Simulation summary

Task: estimate the a fit to the RPA's screening (on r2SCAN's bands) result for In2Te2Se [Imm2, orthorhombic].
Answer: screening parameter μ 1.13 Å⁻¹

Task: estimate the r2SCAN+rVV10 result for SnCs2Se3 [Cmcm, orthorhombic].
Answer: theoretical density 4.61 g/cm^3, energy above the convex hull of competing phases 49 meV/atom and atomization energy per atom 3.25 eV per atom

Q: What does r2SCAN meta-GGA give for Zn5Au4Ir [P4/m, tetragonal]?
A: The atomic volume is 15.2 Å3/atom.

Q: What does DFT (PBEsol) give for VFe3O6 [P-1, triclinic]?
A: The E_f is -1.56 eV per atom.